Computed values

(101) surface of α-cristobalite SiO2 with 4.9 Q³ silanols/nm², band of the bend of OH bonded to Ru and Si (one mode per cell) at the reacting site before the step O-Ru(EtCp)* + N2H4 → O-Ru(NHNH2)* + EtCpH (earlier: Ru(EtCp)(dmpd) binds at O-H and loses dmpd as Hdmpd; dmpd = 2,4-dimethylpentadienyl), cell area 1.6 nm²; rev-vdW-DF2 (remark: such values missed their lab check in r2SCAN+rVV10); harm. freq.: 953 cm-1
hydroxyl-terminated α-Al2O3(0001) (15.3 μ-OH/nm²), band of the torsion of OH bonded to Hf (one mode per cell) at the reacting site before the step O-H* + O-Hf(OH)3* → (O)2Hf(OH)2* + H2O (earlier: HfCl4 binds at O-H and loses Cl as HCl, then H2O replaces the grafted group's Cl with OH, releasing HCl (three times)), cell area 1.4 nm²; rev-vdW-DF2 (remark: such values missed their lab check in r2SCAN+rVV10; less sure, as it couples to atoms that were held); harm. freq.: 327 cm-1
4H-SiC (space group P63mc), Si on C's site next to interstitial N, 4H polytype, charge +1, C1 symmetry, local vibrational mode: the highest of 5; RPBE at r2SCAN's lattice; harm. freq.: 1066 cm-1
Si(100)-(2×1) with 0.5 ML NH2 and 0.5 ML H (one of each on every dimer, NH2 all on one side of the row), band of the rock of CH2 bonded to C and N (mixed with the rock of CH3 bonded to C; one mode per cell) at the reacting site after the step N-H* + Hf(NEtMe)4 → N-Hf(NEtMe)3* + HNEtMe, cell area 1.2 nm²; r2SCAN+rVV10 (remark: the product may have lower forms); harm. freq.: 784 cm-1; harmonic vibrational frequency upon H-to-D isotopic substitution: 580 cm-1
hexagonal La2O3, substitutional Al on the La site next to substitutional Y on the La site (Al_La–Y_La), charge 0, C1 but nearly Cs symmetry, local vibrational mode: the 3rd highest of 4; r2SCAN (remark: its lab check passed, but had no case like this); harm. freq.: 654 cm-1
bare ruthenium (0001) substrate, band of the C-C stretch of CH3 bonded to C (2 modes per cell) at the reacting site before the step ZnEt* → Zn* + Et* (earlier: ZnEt2 dissociates at its bond to Et), cell area 1.0 nm²; rev-vdW-DF2 (remark: such values missed their lab check in r2SCAN+rVV10); intensity-weighted centroid of the harmonic frequencies: 973 cm-1
cubic CaF2, substitutional Na on the Ca site next to the F self-interstitial (Na_Ca–F_i), charge 0, Cs symmetry, local vibrational mode: the 2nd highest of 3, mainly a stretch of Ca-F; RPBE at r2SCAN's lattice (remark: the structure may be metastable in r2SCAN; the structure changed as it relaxed; may lie within the host's longitudinal optical band); harmonic vibrational frequency (72-site supercell, single k-point): 463 cm-1
HfZrO4 (space group Pc), Sc on Hf's site next to Si on Hf's site, polar orthorhombic phase, Hf and Zr in alternate (001) planes, charge -1, C1 symmetry, local vibrational mode: the 2nd highest of 3, mainly a stretch of O-Si; HSE06 at r2SCAN's lattice (remark: its lab check passed, but had no case like this; the structure may be metastable in r2SCAN); harm. freq.: 887 cm-1
β-Si3N4(0001) with 6.0 NH2 and 6.0 NH per nm², band of the Si-N stretch of NH2 bonded to Si (mixed with the motion of the slab's own bonds; 6 modes per cell) at the reacting site before the step N-MoF5* + NH3 → N-MoF4(NH2)* + HF (earlier: MoF6 binds at N-H and loses F as HF; one surface proton had also moved), 1.5 nm² cell; r2SCAN+rVV10 (remark: such values missed their lab check in r2SCAN+rVV10; less sure, as it couples to atoms that were held); intensity-weighted centroid of the harmonic frequencies: 870 cm-1; harmonic vibrational frequency upon H-to-D isotopic substitution: 826 cm-1
bare molybdenum (110) substrate, band of the antisymmetric deformation of CH3 bonded to N (the higher in wavenumber of 2 such; 2 modes per cell) at the reacting site after the step SiMe3(NMe2) → SiMe3* + NMe2*, cell area 1.1 nm²; r2SCAN+rVV10 (remark: such values missed their lab check in r2SCAN+rVV10; the product may have lower forms); intensity-weighted centroid of the harmonic frequencies: 1479 cm-1; harmonic vibrational frequency upon H-to-D isotopic substitution: 1069 cm-1
aminated m-HfO2(001) carrying 3.8 μ2-NH2 and 3.8 μ2-OH per nm², band of the Mo-O stretch of O bonded to Hf and Mo (mixed with the wag of NH2 bonded to two Hf; one mode per cell) at the reacting site after the step N-H* + MoO2Cl2 → N-MoO2Cl* + HCl, cell area 1.1 nm²; PBEsol (remark: such values missed their lab check in r2SCAN+rVV10; the product may have lower forms); harm. freq.: 775 cm-1
bare (10-10) facet of AlN, band of the Al-N stretch of N bonded to Al and two C (mixed with the symmetric N-C stretch of CH3 bonded to N; one mode per cell) at the reacting site after the step SiMe3(NMe2) → SiMe3* + NMe2*, cell area 0.9 nm²; r2SCAN+rVV10 (remark: the product may have lower forms); harm. freq.: 633 cm-1; harmonic vibrational frequency upon H-to-D isotopic substitution: 594 cm-1
beta-Ga2O3, substitutional Ca on the Ga site next to substitutional Si on the Ga site (Ca_Ga–Si_Ga), charge 0, at a 6-fold site of Ga and a 4-fold site of Ga, C1 symmetry, local vibrational mode: the 2nd highest of 4; r2SCAN (remark: its lab check passed, but had no case like this); harm. freq.: 898 cm-1; harmonic frequency with the defect's ²⁸Si replaced by ³⁰Si: 887 cm-1; harmonic wavenumber after ¹⁶O → ¹⁸O isotopic substitution of one oxygen atom 1.65 Å from the defect's silicon: 882 cm-1
bare iridium (111) substrate, band of the bend of CH bonded to two C and Ir (mixed with the C-C stretch of CH bonded to two C and Ir; the 4th highest in wavenumber of 5 such; 4 modes per cell) at the reacting site after the step RuCp2 → Ru(C5H5)* + C5H5*, cell area 1.0 nm²; PBEsol (remark: such values missed their lab check in r2SCAN+rVV10; the product may have lower forms); intensity-weighted centroid of the harmonic frequencies: 911 cm-1
zinc-blende GaAs, interstitial N atom (N_i), charge 0, C2v symmetry, local vibrational mode: the 3rd highest of 3, mostly of atoms other than the defect's N; RPBE at r2SCAN's lattice (remark: may lie within the host's longitudinal optical band); harmonic vibrational frequency (64-site supercell, single k-point): 286 cm-1
diamond-cubic Ge (space group Fd-3m), In on Ge's site next to N on Ge's site, at the measured lattice, charge 0, C3v symmetry, local vibrational mode: the 2nd highest of 2; HSE06; harmonic vibrational frequency (64-site supercell, single k-point): 423 cm-1
amorphous InGaZnO4 with 6.9 OH/nm², band of the bend of OH bonded to Ga and In (the lower in wavenumber of 2 such; one mode per cell) at the reacting site after the step O-SiH2(NHtBu)* + H2O → O-SiH2(OH)* + tBuNH2 (earlier: SiH2(NHtBu)2 binds at O-H and loses NHtBu as tBuNH2), cell area 1.2 nm²; r2SCAN+rVV10 (remark: such values missed their lab check in r2SCAN+rVV10; one small patch, and a learned potential made the glass; the product may have lower forms); harm. freq.: 469 cm-1; harmonic vibrational frequency upon H-to-D isotopic substitution: 388 cm-1
zinc-blende InP, substitutional C on the P site next to the P vacancy (C_P–V_P), charge +2, Cs symmetry, local vibrational mode: the 3rd highest of 3, mainly a stretch of In-C; PBEsol at r2SCAN's lattice; harmonic vibrational frequency (64-site supercell, single k-point): 456 cm-1
bare tungsten (110) substrate, band of the C-O stretch of O bonded to C and W (one mode per cell) at the reacting site after the step Mo(CO)6 → Mo(CO)5* + CO*, cell area 1.1 nm²; r2SCAN+rVV10 (remark: such values missed their lab check in r2SCAN+rVV10; the product may have lower forms); harm. freq.: 1208 cm-1
3C-GaP, substitutional N on the P site next to the P vacancy (N_P–V_P), charge +1, C1 symmetry, local vibrational mode: the highest of 3, mainly a stretch of Ga-N; PBEsol at r2SCAN's lattice; harmonic vibrational frequency (64-site supercell, single k-point): 543 cm-1
wurtzite GaN (space group P63mc), Mn on Ga's site next to interstitial N, charge -1, Cs symmetry, local vibrational mode: the 3rd highest of 3, in a phonon gap; RPBE at r2SCAN's lattice (remark: its lab check passed, but had no case like this); harm. freq.: 419 cm-1
clean Si0.5Ge0.5(001)-2×1, band of the scissor of SiH2 bonded to C and Si (one mode per cell) at the reacting site after the step SiH3CH3(g) → SiH2CH3* + H* (at the two atoms of one dimer (bare Si and bare Si)), 2.5 nm² cell; r2SCAN+rVV10 (remark: the product may have lower forms); harm. freq.: 934 cm-1
cubic Y2O3, substitutional Si on the Y site next to the O vacancy (Si_Y–V_O), charge +2, C1 symmetry, local vibrational mode: the 2nd highest of 4; RPBE at r2SCAN's lattice (remark: its lab check passed, but had no case like this); harm. freq.: 761 cm-1
bare rhodium (111) substrate, band of the bend of CH bonded to two C and Co (the 5th highest in wavenumber of 6 such; 2 modes per cell) at the reacting site after the step CoCp(CO)2 → Co(C5H5)(CO)* + CO*, cell area 1.0 nm²; r2SCAN+rVV10 (remark: such values missed their lab check in r2SCAN+rVV10; the product may have lower forms); intensity-weighted centroid of the harmonic frequencies: 929 cm-1; harmonic vibrational frequency upon H-to-D isotopic substitution: 752 cm-1
m-ZrO2, substitutional N on the O site next to substitutional Si on the Zr site (N_O–Si_Zr), charge -1, at a 4-fold site of O, C1 symmetry, local vibrational mode: the 2nd highest of 3; RPBE at r2SCAN's lattice (remark: its lab check passed, but had no case like this; may lie within the host's longitudinal optical band); harm. freq.: 808 cm-1